Simulation summary

NbCuIn2 in P4/mmm, tetragonal, Cu_In^{0} center, calculated in a cell of 32 atoms / HSEsol / density of states within about 0.4 eV of the Fermi energy: 0.247 states/eV per atom
BaPbOsO6 in P312 / LAK / theoretical largest Eg near the Fermi energy: 0.645 eV / theoretical energy separation between the highest filled and lowest empty states: 0.645 eV
Sc5PtAu4 in P4/mmm, tetragonal / HSE06 hybrid DFT (remark: doubtful: it includes the strain energy of another functional's geometry) / formation energy: -1.0 eV/atom
TiMoSi in Pnma, Pt substituting for Mo, 1 in 8 / r2SCAN meta-GGA / cell parameter a: 6.766 Å / b: 3.342 Å / lattice parameter c: 8.019 Å / average bond length at the dopant site (10 nearest neighbors): 2.732 Å / relative change in mean atomic volume: -0.114 %
Ni2TeSe3, neutral Te vacancy in a sheet, 36-atom cell / HSE03 / density of states within about 0.4 eV of the Fermi energy: 0.251 states/eV per atom
Ti3GaO in Cmcm / r2SCAN meta-GGA / density of states within about 0.4 eV of the Fermi energy: 0.625 states/eV per atom
Hf6ZrTi2(10-10) surface in P6/mmm, hexagonal, slab thickness = 8.4 Å / optB88-vdW / density of states within about 0.2 eV of the Fermi energy: 1.194 states/eV per atom
Ge3AsP2 in C2/m, monoclinic, 2D sheet, 1 ML / r2SCAN+D3(BJ) / formation energy: 0.0 eV/atom
Ag2Al2S3Te in C2, monoclinic / PET-MAD-S 1.6 (machine-learned potential) / Debye temperature from elastic constants: 233.3 K
RaCd2P2 in I4/mmm, (101) surface, 12.2 Å film / mTASK / CBM depth below vacuum: 2.3 eV
tetragonal spinel GeCu2O4, Se_O center, 1 out of 16 / r2SCAN meta-GGA / substitution energy E_sub: 3.5 eV
KLiMnCl6 in P312, (11-20) surface, 12.5 Å film / r2SCAN meta-GGA (remark: doubtful: the cell's symmetry or starting geometry may have kept it from a lower structure) / valence band maximum below the vacuum level: 7.2 eV
MoIrAl in Imma, (100) surface, 13.7 Å film / GAM / γ_surf: 2.3 J/m^2
Ag7Cu(1 1 0) surface in P4/mmm, tetragonal, slab thickness = 4.0 Å / HSE06 hybrid DFT / electron work function: 4.4 eV
LaCu4In in Cmmm / SevenNet-0 (machine-learned potential) / V/N: 18 Å^3/atom
TaNb4CN4 in I4mm, (110) surface, 4.4 Å film / HSEsol / theoretical energy band gap: 0.0 eV